We ran r²SCAN+rVV10 on a (110)-oriented surface of CrMoV2 [Fm-3m] (10.5 Å thick) and found that its near-Fermi-level density of states (DOS, window half-width ≈ 0.2 eV) is 0.972 states/eV per atom.
When a 2D sheet of Nb2SnPtS8 [Pm] (2-layer) is calculated with r²SCAN+rVV10, the near-Fermi-level density of states (DOS, window half-width ≈ 0.2 eV) is 0.331 states/eV per atom.
When a (100) film of SrMg2PtGa (about 9 Å thick, with Al for the outermost Ga) is calculated with HISS, the near-Fermi-level density of states (DOS, window half-width ≈ 0.2 eV) is 0.432 states/eV per atom.
When a (11-20) thin film of CrLiSe2 (roughly 7 Å in thickness, a {110} face of the cubic parent, outermost lithium substituted with potassium) is calculated with r²SCAN, the near-Fermi-level density of states (DOS, window half-width ≈ 0.2 eV) is 0.151 states/eV per atom, the spin polarisation of the electronic states near the Fermi level is 100 % and the largest single-site spin moment (m_max) is 3.155 μ_B.
When a (11-20)-oriented surface of Cu5Co3 [R-3m] (4.9 Å thick) is calculated with r²SCAN, the near-Fermi-level density of states (DOS, window half-width ≈ 0.2 eV) is 0.504 states/eV per atom, the spin polarisation of the electronic states near the Fermi level is -29.97 % and the largest single-site spin moment (m_max) is 2.133 μ_B.
When a (11-20)-oriented surface of Sn2HfMg [R-3m] (8.3 Å thick) is calculated with r²SCAN+SOC, the near-Fermi-level density of states (DOS, window half-width ≈ 0.2 eV) is 0.488 states/eV per atom.
We ran PBEsol on a (100)-oriented surface of Zn2BaAsSb [P4/nmm] (7.3 Å thick) and found that its near-Fermi-level density of states (DOS, window half-width ≈ 0.2 eV) is 0.425 states/eV per atom.
When a (110)-oriented surface of CuNi2Co [P4/mmm] (3.5 Å thick) is calculated with PBEsol+SOC, the near-Fermi-level density of states (DOS, window half-width ≈ 0.2 eV) is 1.231 states/eV per atom, the largest single-site spin moment (m_max) is 1.848 μ_B and the maximum absolute site-resolved orbital moment m_orb is 0.098 μ_B.